DFT results

InGaZnO4 in the amorphous state, O atom (bonded to 1 Ga and 2 Zn; 1.80 Å from the defect) at interstitial H (charge +1; as a hydroxyl; nearest metals Ga at 2.5 Å, Zn at 2.6 Å, Zn at 2.7 Å, In at 2.7 Å and Zn at 3.1 Å); HSE06 on r²SCAN geometries (remark: such values missed their lab check; a learned potential made the glass); ¹⁷O quadrupole coupling constant (C_Q): -2.57 MHz